formula	symmetry	theory	remark	result
Sr2ZnGe2OS6	P-421m	r2SCAN	signs depend on the cell's orientation	piezoelectric constant e14 -0.17 C m⁻²; piezoelectric constant e36 -0.11 C m⁻²
BiCu2GaSe4	I-42m	r2SCAN and r2SCAN+rVV10	signs depend on the cell's orientation	ionic contribution to the clamped EO tensor element r41 0.58 pm/V; ionic contribution to the clamped EO tensor element r63 -0.66 pm/V